When TaO(PO4) (Cc) is calculated with r²SCAN, the compression modulus is 81 GPa. We ran r²SCAN on Th4Fe3H22 (P-43m) and found that its compression modulus is 86 GPa. When Bi2FeCrO6 (P21) is calculated with r2SCAN+U, the compression modulus is 120 GPa. When Cs2W6Br3Cl11 (R3) is calculated with r²SCAN, the compression modulus is 6 GPa. We ran r²SCAN on Ho8Bi3O8Te (C2/m) and found that its compression modulus is 80 GPa. We ran PBEsol on Mg3Ta3Pd4 (P4/mmm) and found that its compression modulus is 135 GPa. We ran r²SCAN on NaCuAl2Te4 (C2/m) and found that its compression modulus is 23 GPa. We ran r²SCAN on LiTl2IrO6 (P21/c) and found that its compression modulus is 91 GPa. When ScZrTiB6 (P-6m2) is calculated with r²SCAN, the compression modulus is 231 GPa. We ran PBEsol on Zr2BeSi2As2 (P-4m2) and found that its compression modulus is 121 GPa. When ScIn6Se2S6 (Fm-3m) is calculated with r²SCAN, the compression modulus is 59 GPa. We ran r2SCAN+rVV10 on Pb4MgSeS4 (I4/m) and found that its compression modulus is 54 GPa. When CoFe2Te3 (Imm2) is calculated with r²SCAN, the compression modulus is 47 GPa. We ran r²SCAN on LuBi3O6 (P21/c) and found that its compression modulus is 118 GPa. We ran r2SCAN+U on Mo2O3 (P6322) and found that its compression modulus is 182 GPa. When Rb8Ge4Sb4O3S13I4 (P1) is calculated with r2SCAN+rVV10, the compression modulus is 14 GPa. When Ti3Co3BeB2 (P-62m) is calculated with PBEsol, the compression modulus is 229 GPa. When Rb3KLi2Fe2F12 (R3m) is calculated with r²SCAN, the compression modulus is 46 GPa. When TlAsS2 (Cc) is calculated with r²SCAN, the compression modulus is 19 GPa. When Te4S (C2) is calculated with r2SCAN+rVV10, the compression modulus is 23 GPa. When Be2GeCN4 (I-4) is calculated with r²SCAN, the compression modulus is 257 GPa. When ordered Ga0.2Al0.8 (I4/mmm) is calculated with r²SCAN, the compression modulus is 85 GPa. We ran r²SCAN on BiMgAlS4 (P4/nnc) and found that its compression modulus is 30 GPa. When NdMnB4 (Pbam) is calculated with r²SCAN, the compression modulus is 170 GPa. We ran r2SCAN+rVV10 on Nb5AlSb2 (I4/mcm) and found that its compression modulus is 175 GPa. We ran r2SCAN+U on AlMoO2(OH)2 (P21) and found that its compression modulus is 154 GPa. When SrCu4Sn2 (I4/mcm) is calculated with r²SCAN, the compression modulus is 84 GPa. When YCu2Ge2 (I4/mmm) is calculated with r²SCAN, the compression modulus is 111 GPa. We ran r2SCAN+rVV10 on MgSb (Pbca) and found that its compression modulus is 42 GPa. When YInN2 (R-3m) is calculated with r²SCAN, the compression modulus is 175 GPa. We ran r²SCAN on NaTiWCo2As3 (P3m1) and found that its compression modulus is 86 GPa. When BiSbTe2Se2 (Cm) is calculated with r2SCAN+rVV10, the compression modulus is 26 GPa.